r²SCAN run on KZrSnF₇ (Pmna), gap: G0W0, wavelength: 589, thickness: 500 finished: theoretical Kane energy EP of the lowest direct interband transition = 0.08 eV